* wz-GaN:Be,Ge with 4.17% Be and 4.17% Ge as percentages of all cation sites, zero external stress, random alloy modelled by one Ga₄₄Be₂Ge₂N₄₈ SQS: r²SCAN+rVV10 effective CN of N 4.0, mean bond distance of N to its bonded neighbours 1.932 Å
* Ga-Y codoped zincblende AlN with 16.7% and 16.7% of the cations replaced, respectively, zero external stress, random alloy modelled by one Al₃₂Ga₈Y₈N₄₈ SQS: r²SCAN+rVV10 effective CN of N 3.7, mean bond distance of N to its bonded neighbours 1.934 Å
* GaN with dual cation substitution by Zn (25%) and Ge (25%) in the layered-hexagonal (h-BN-type) phase, layers held planar, zero external stress, random alloy modelled by one Ga₂₄Zn₁₂Ge₁₂N₄₈ SQS: r²SCAN+rVV10 effective CN of N 3.5, mean bond distance of N to its bonded neighbours 1.936 Å
* layered hexagonal (held flat) GaN with Zn on 8.33% of the cation sites and Sn on 8.33% of the cation sites, stress-free, one quasi-random Ga40Zn4Sn4N48 cell: r²SCAN+rVV10 effective CN of N 3.5, mean bond distance of N to its bonded neighbours 1.954 Å
* layered hexagonal (held flat) AlN with Zn on 16.7% of the cation sites and Si on 16.7% of the cation sites, clamped to the wurtzite phase's (0001) plane at -2% biaxial strain, one quasi-random Al32Zn8Si8N48 cell: r²SCAN+rVV10 effective CN of N 3.3, mean bond distance of N to its bonded neighbours 1.780 Å
* B1-phase GaN with Mg occupying 12.5% and Sn occupying 12.5% of cation sites, zero external stress, random alloy modelled by one Ga₃₆Mg₆Sn₆N₄₈ SQS: r²SCAN+rVV10 effective CN of N 5.9, mean bond distance of N to its bonded neighbours 2.132 Å
* AlN with dual cation substitution by Zn (4.17%) and Ge (4.17%) in the layered-hexagonal (h-BN-type) phase, layers held planar, zero external stress, random alloy modelled by one Al₄₄Zn₂Ge₂N₄₈ SQS: r²SCAN+rVV10 effective CN of N 4.6, mean bond distance of N to its bonded neighbours 1.946 Å
* GaN with dual cation substitution by Zn (8.33%) and Hf (8.33%) in the layered-hexagonal (h-BN-type) phase, layers held planar, epitaxially strained to the (0001) plane of the wurtzite phase at +2% biaxial strain, single Ga₄₀Zn₄Hf₄N₄₈ SQS: r²SCAN+rVV10 effective CN of N 3.3, mean bond distance of N to its bonded neighbours 1.917 Å
* layered hexagonal (held flat) GaN with Zn on 8.33% of the cation sites and Zr on 8.33% of the cation sites, clamped to the wurtzite phase's (0001) plane at +2% biaxial strain, one quasi-random Ga40Zn4Zr4N48 cell: r²SCAN+rVV10 effective CN of N 3.3, mean bond distance of N to its bonded neighbours 1.918 Å
* B1-phase AlN with Li occupying 2.08% and Si occupying 4.17% of cation sites, zero external stress, random alloy modelled by one Al₄₅Si₂LiN₄₈ SQS: r²SCAN+rVV10 effective CN of N 5.9, mean bond distance of N to its bonded neighbours 2.011 Å